DFT results

orthorhombic ZrBr<sub>2</sub>Cl (space group Amm2, No. 38), neutral vacancy on the chlorine sublattice, 32-atom host supercell / optB88-vdW / computed occupied-unoccupied gap 0.000 eV
trigonal In<sub>7</sub>AlAs<sub>3</sub>Sb<sub>5</sub> (space group P3m1, No. 156), tin dopant on an aluminum site, sublattice concentration 1/4 / HSE06 / computed occupied-unoccupied gap 0.000 eV